DFT results

crystal; symmetry; case; functional; result
Ga2MnS4; No. 82; -; harmonic phonons (r²SCAN, with PBEsol+U's Born charges); "lowest optical phonon at Γ (negative if imaginary) by r2SCAN 106 cm⁻¹; highest phonon at Γ without the LO shift by r2SCAN 357 cm⁻¹; lowest phonon among the waves that double the cell (negative if imaginary) by r2SCAN 53 cm⁻¹; most imaginary phonon (negative, or 0 if there is none) by r2SCAN 0 cm⁻¹; top of the phonon spectrum by r2SCAN 381 cm⁻¹; mean phonon frequency by r2SCAN 223 cm⁻¹"
Y2S; No. 129; -; r²SCAN; "spin polarisation of the current, negative for the minority spin 0.00 %; lowest plasma frequency of any direction 1.10 eV; highest plasma frequency of any direction 2.92 eV; resistivity times mean free path 35.8 10⁻¹⁶ Ω m²; resistivity times mean free path, along the best axis 25.6 10⁻¹⁶ Ω m²; resistivity times mean free path, along the worst axis 178.9 10⁻¹⁶ Ω m²"
ZnMgS2; No. 122; temperature: 600, bands: hse06, carriers: holes, doping: 19; strained cells' stresses (r²SCAN+rVV10); longitudinal modulus, as AMSET was given it 105 GPa
HfTi2N; Cmmm; (041) surface; r²SCAN; work function 2.83 eV
La5As4S; No. 71; -; r²SCAN; phonon-limited resistivity at 300 K along the best direction in r2SCAN, with any correction for spin-orbit coupling 27.95 μΩ cm
SnAl3Ca2; No. 166; -; r²SCAN; "width of the hyperbolic range of photon energy 0.00 eV; chroma C* 3; lightness L* 80.8; redness a* 2; yellowness b* 3; least plasma energy over polarisations 5.01 eV"
Th2Sb3Se; No. 99; -; r²SCAN; volume 28.6 Å³/atom
Al2CaO4; No. 11; -; B3LYP; calculated band gap 7.16 eV